crystal & space group & system & functional & remark & ionization energy [eV] \\
\hline
tetragonal Cu1 F1 S1 Sr1 & P4/nmm, #129 & (100)-oriented surface, 17.5 Å thick & hybrid DFT (HSE06) & - & 4.36 \\
hexagonal beryllia & P6$_3$/m, #176 & (0001)-oriented surface, 6.9 Å thick & DFT-PBEsol & - & 7.48 \\
monoclinic Se1 Te3 W2 & P2$_1$/m, #11 & ultrathin sheet, 2-layer & vdW-DF2 & - & 4.65 \\
Bi1 Si1 Te3 & - & ultrathin sheet & hybrid DFT (HSE06) & - & 5.76 \\
orthorhombic Ag2 Ge1 S4 Sr1 & I222, #23 & (001)-oriented surface, 11.4 Å thick & HISS+SOC & - & 5.93 \\
rhombohedral Al1 P1 Se3 & R3, #146 & ultrathin sheet, 2-layer & DFT (LDA) & doubtful & 4.59 \\
tetragonal Au1 Br4 Cl2 Cu1 Rb2 & I4/mmm, #139 & (100)-oriented surface, 11.1 Å thick & DFT (r2SCAN) & - & 5.97 \\
tetragonal Cs$_2$AgCl$_7$ (cesium silver chloride) & I4/mmm, #139 & (010)-oriented surface, 7.6 Å thick & hybrid DFT (HSE06) & - & 7.69 \\